First-principles data

Within PET-OMat-S (machine-learned potential), the V-Mo compound VMo$_8$ (I4/mmm) is found to have a G$_H$ of 105.7 GPa, a VRH Young's modulus of 276.9 GPa, a c$_{11}$ of 428.4 GPa, a c$_{12}$ of 149.8 GPa, a c$_{13}$ of 149.1 GPa and a c$_{33}$ of 429.8 GPa.
Within PET-OMat-S (machine-learned potential), titanium cobalt platinum silicide (TiCo$_2$PtSi$_5$) (P3m1) is found to have a G$_H$ of 54.95 GPa, a VRH Young's modulus of 148.1 GPa, a c$_{11}$ of 228.4 GPa, a c$_{12}$ of 120.2 GPa, a c$_{13}$ of 132.8 GPa and a c$_{33}$ of 235.2 GPa.
Within r²SCAN, lanthanum potassium fluoride (LaKF$_4$) (P4/mmm) is found to have a G$_H$ of 29.76 GPa, a VRH Young's modulus of 76.56 GPa, a c$_{11}$ of 132.8 GPa, a c$_{12}$ of 47.62 GPa and a c$_{13}$ of 32.09 GPa.
hafnium niobium silicide (Hf$_2$Nb$_2$Si$_3$) (C2/m) was studied in PET-MAD-S 1.6 (machine-learned potential), where its G$_H$ equals 77.42 GPa, its VRH Young's modulus equals 196.7 GPa, its Poisson's ratio (Voigt–Reuss–Hill average) equals 0.270, its polycrystalline longitudinal sound velocity equals 5.406 km/s, its transverse sound velocity v$_t$ of the polycrystalline aggregate equals 3.033 km/s and its Θ$_D$ (elastic) equals 385.8 K.
Within MACE-MPA-0 (machine-learned potential), the V-Re compound VRe$_2$ (Fd$\bar{3}$m) (on the lattice of VMn2) is found to have a G$_H$ of 187.8 GPa, a VRH Young's modulus of 528.0 GPa, a c$_{11}$ of 1076 GPa, a c$_{12}$ of 860.0 GPa, a c$_{44}$ of 272.2 GPa and a Poisson's ratio (Voigt–Reuss–Hill average) of 0.406.
Within MACE-MPA-0 (machine-learned potential), MnCoNi2 (Pmmm) is found to have a G$_H$ of 94.19 GPa, a VRH Young's modulus of 238.0 GPa, a Poisson's ratio (Voigt–Reuss–Hill average) of 0.263, a polycrystalline longitudinal sound velocity of 5.912 km/s, a transverse sound velocity v$_t$ of the polycrystalline aggregate of 3.351 km/s and a Θ$_D$ (elastic) of 492.3 K.
the Co-Rh-Ni-Ag compound Co$_2$Rh$_2$NiAg (Amm2) was studied in SevenNet-0 (machine-learned potential), where its G$_H$ equals 58.37 GPa, its VRH Young's modulus equals 159.3 GPa, its Poisson's ratio (Voigt–Reuss–Hill average) equals 0.365, its polycrystalline longitudinal sound velocity equals 5.207 km/s, its transverse sound velocity v$_t$ of the polycrystalline aggregate equals 2.403 km/s and its Θ$_D$ (elastic) equals 339.1 K.
Within SevenNet-0 (machine-learned potential), CoCu3 (P4/nmm) is found to have a G$_H$ of 37.08 GPa, a VRH Young's modulus of 102.9 GPa, a c$_{11}$ of 225.0 GPa, a c$_{12}$ of 107.8 GPa, a c$_{13}$ of 135.1 GPa and a c$_{33}$ of 171.3 GPa.
Within GGA-PBEsol, Ba$_2$VInAl$_2$S$_8$ (P$\bar{4}$2m) (on the lattice of Sr2VInAl2S8) is found to have a G$_H$ of 16.75 GPa, a VRH Young's modulus of 45.07 GPa, a c$_{11}$ of 81.51 GPa, a c$_{12}$ of 26.89 GPa, a c$_{13}$ of 29.02 GPa and a c$_{33}$ of 109.9 GPa.
Mg2GdCu (I4/mmm) was studied in MACE-MPA-0 (machine-learned potential), where its G$_H$ equals 14.14 GPa, its VRH Young's modulus equals 38.62 GPa, its maximum zone-centre vibrational frequency of the computational cell equals 234.8 cm-1, its Poisson's ratio (Voigt–Reuss–Hill average) equals 0.366, its polycrystalline longitudinal sound velocity equals 3.580 km/s and its transverse sound velocity v$_t$ of the polycrystalline aggregate equals 1.647 km/s.
the Fe-Co-Pt-Pd compound FeCoPtPd (Pmmm) was studied in MACE-MPA-0 (machine-learned potential), where its G$_H$ equals 93.00 GPa, its VRH Young's modulus equals 241.1 GPa, its Poisson's ratio (Voigt–Reuss–Hill average) equals 0.296, its polycrystalline longitudinal sound velocity equals 5.064 km/s, its transverse sound velocity v$_t$ of the polycrystalline aggregate equals 2.725 km/s and its Θ$_D$ (elastic) equals 377.6 K.
TiCo4Pt (F-43m) was studied in EAM (force field), where its G$_H$ equals 74.65 GPa, its VRH Young's modulus equals 199.7 GPa, its c$_{11}$ equals 282.5 GPa, its c$_{12}$ equals 166.4 GPa, its c$_{44}$ equals 88.35 GPa and its Poisson's ratio (Voigt–Reuss–Hill average) equals 0.338.
cesium palladium oxide (Cs$_2$PdO$_2$) (Immm) (on the lattice of Rb2PdO2) was studied in MACE-MPA-0 (machine-learned potential), where its G$_H$ equals 23.32 GPa, its VRH Young's modulus equals 63.22 GPa, its Poisson's ratio (Voigt–Reuss–Hill average) equals 0.355, its polycrystalline longitudinal sound velocity equals 3.852 km/s, its transverse sound velocity v$_t$ of the polycrystalline aggregate equals 1.824 km/s and its Θ$_D$ (elastic) equals 228.4 K.
lead nickel fluoride (Pb$_2$NiF$_6$) (P$\bar{3}$m1) was studied in GGA-PBEsol, where its G$_H$ equals 25.97 GPa, its VRH Young's modulus equals 70.32 GPa, its c$_{11}$ equals 108.2 GPa, its c$_{12}$ equals 61.96 GPa, its c$_{13}$ equals 64.67 GPa and its c$_{33}$ equals 125.4 GPa.
chromium gallium fluoride (CrGaF$_6$) (P3) was studied in MACE-MPA-0 (machine-learned potential), where its G$_H$ equals 46.89 GPa, its VRH Young's modulus equals 99.26 GPa, its maximum zone-centre vibrational frequency of the computational cell equals 635.3 cm-1, its relative energy E$_{rel}$ (reference: R$\bar{3}$ ordering) equals -1.481 meV/atom, its Poisson's ratio (Voigt–Reuss–Hill average) equals 0.058 and its polycrystalline longitudinal sound velocity equals 5.119 km/s.
magnesium cadmium zinc telluride (MgCd$_2$ZnTe$_4$) (Pmm2) was studied in PET-OMAD-S (machine-learned potential), where its G$_H$ equals 14.43 GPa, its VRH Young's modulus equals 38.72 GPa, its Poisson's ratio (Voigt–Reuss–Hill average) equals 0.341, its polycrystalline longitudinal sound velocity equals 3.366 km/s, its transverse sound velocity v$_t$ of the polycrystalline aggregate equals 1.652 km/s and its Θ$_D$ (elastic) equals 173.3 K.
copper aluminum gallium oxide (Cu$_4$AlGaO$_7$) (P6$_3$/mmc) was studied in SevenNet-0 (machine-learned potential), where its G$_H$ equals 22.80 GPa, its VRH Young's modulus equals 64.99 GPa, its c$_{11}$ equals 177.2 GPa, its c$_{12}$ equals 139.9 GPa, its c$_{13}$ equals 109.2 GPa and its c$_{33}$ equals 230.7 GPa.
Within PET-OMAD-S (machine-learned potential), Ga$_3$BP$_4$ (I$\bar{4}$2m) (I-42m order) is found to have a G$_H$ of 55.82 GPa, a VRH Young's modulus of 139.9 GPa, a maximum zone-centre vibrational frequency of the computational cell of 627.6 cm-1, a relative energy E$_{rel}$ (reference: P$\bar{4}$m2 ordering) of -52.10 meV/atom, a Poisson's ratio (Voigt–Reuss–Hill average) of 0.254 and an empirically estimated Vickers hardness of 8.428 GPa.
Within PET-OMAD-S (machine-learned potential), zinc gallium tin arsenide (ZnGaSnAs$_3$) (Imm2) is found to have a G$_H$ of 30.22 GPa, a VRH Young's modulus of 77.36 GPa, a Poisson's ratio (Voigt–Reuss–Hill average) of 0.280, a polycrystalline longitudinal sound velocity of 4.260 km/s, a transverse sound velocity v$_t$ of the polycrystalline aggregate of 2.355 km/s and a Θ$_D$ (elastic) of 269.7 K.
potassium tantalum oxide (KTaO$_2$) (P6$_3$/mmc) was studied in SevenNet-0+D3(BJ) (machine-learned potential), where its G$_H$ equals 55.77 GPa, its VRH Young's modulus equals 148.6 GPa, its c$_{11}$ equals 297.3 GPa, its c$_{12}$ equals 185.5 GPa, its c$_{13}$ equals 72.23 GPa and its c$_{33}$ equals 175.3 GPa.
Within MACE-MPA-0 (machine-learned potential), rubidium copper cobalt telluride (RbCuCoTe$_2$) (I$\bar{4}$m2) is found to have a G$_H$ of 12.57 GPa, a VRH Young's modulus of 31.54 GPa, a c$_{11}$ of 49.40 GPa, a c$_{12}$ of 6.64 GPa, a c$_{13}$ of 14.20 GPa and a c$_{33}$ of 27.53 GPa.
the Ni-Au-Al compound Ni$_2$AuAl (P4/mmm) was studied in MACE-MPA-0 (machine-learned potential), where its G$_H$ equals 43.88 GPa, its VRH Young's modulus equals 120.2 GPa, its c$_{11}$ equals 172.3 GPa, its c$_{12}$ equals 134.7 GPa, its c$_{13}$ equals 148.1 GPa and its c$_{33}$ equals 174.8 GPa.
Within PET-OMat-S (machine-learned potential), the Ta-Mo compound Ta$_2$Mo$_3$ (I4/mmm) is found to have a G$_H$ of 84.10 GPa, a VRH Young's modulus of 225.0 GPa, a c$_{11}$ of 385.1 GPa, a c$_{12}$ of 155.9 GPa, a c$_{13}$ of 155.6 GPa and a c$_{33}$ of 375.9 GPa.
Within SevenNet-0 (machine-learned potential), the Ir-Au-Ni compound Ir$_4$Au$_5$Ni (P4/mmm) is found to have a G$_H$ of 33.04 GPa, a VRH Young's modulus of 93.90 GPa, a c$_{11}$ of 278.0 GPa, a c$_{12}$ of 155.5 GPa, a c$_{13}$ of 179.2 GPa and a c$_{33}$ of 213.8 GPa.